monoclinic hafnium dioxide, Tc-on-Hf substitution, charge -1, spin 1, about C1 symmetry, nucleus: Hf with 7 O at 2.04 to 2.24 Å, 3.33 Å from the atom with the most spin by r2SCAN on HSE06 geometries (remark: hardly checked against measurements for such a metal; the isotropic part lacks core polarization) -> A_iso(¹⁷⁷Hf) 6.26 MHz, axial part (A∥ − A_iso)/2 of the ¹⁷⁷Hf hyperfine tensor 0.32 MHz
amorphous In2O3 network, one H2 molecule, at one cell's bottleneck, in a ring of 4 In and 4 O atoms, centred 1.81 Å from the nearest atom of the undisturbed glass, closest contact H to O 1.89 Å by r2SCAN on r2SCAN+rVV10 geometries (remark: not checked against measurements; a learned potential made the glass; bonds of the glass change; for the intact gas, which may also react with the glass) -> Ea for permeation (highest transition state on the easiest route through the glass vs. the free gas) 1.71 eV, migration barrier from the lowest-energy site to the highest saddle point on the most favorable path through the glass 1.00 eV